r2SCAN predicts that a Ga vacancy near the SiO2/GaN(1-100) interface (GaN side of interface 2, depth 4.3 Å, 4 N first neighbours) (remark: one site in one model; one charge is only metastable; the defect moves or rebonds away from this site; not converged with the cell's size; the same calculation in HSE06 missed its lab check) has an ε(+4/+3) − E_VBM, GaN of -0.57 eV.
HSE06 gives V_N near the HfO2/GaN(0001) interface (depth 0.9 Å in GaN, interface 2 = N-polar (000-1) GaN meeting HfO2, 3 Ga + 1 Hf nearest neighbours) (remark: one site in one model; one charge is only metastable; this method missed its lab check) an ε(-1/-2) − E_VBM, GaN of 3.76 eV, a thermodynamic transition level (-1/-2), energy below the conduction band edge of GaN of -0.55 eV, an Et − Ev (-1/-2), a-HfO2 of 4.44 eV, an E_CBM(a-HfO2) − ε(-1/-2) of 1.12 eV, an ε(-1/-3) − E_VBM, GaN of 3.57 eV and a thermodynamic transition level (-1/-3), energy below the conduction band edge of GaN of -0.36 eV.
HISS predicts that V_N near the Al2SiO5/GaN(0001) interface (depth 1.5 Å in the GaN, Ga-polar (0001) face against Al2SiO5, interface 1) (remark: one site in one model; a metastable level in HSE06; the same calculation in HSE06 missed its lab check) has an ε(0/-1) − E_VBM, GaN of 3.26 eV.
r2SCAN predicts that interstitial H near the Si3N4/GaN(1-100) interface (0.0 Å into the GaN layer from interface 2, coordination 1 N (q = +1) and 1 Si (q = -1)) (remark: one site in one model; one charge is only metastable; its depth differs with its charge; the same calculation in HSE06 missed its lab check) has an ε(+1/-1) − E_VBM, GaN of 2.86 eV.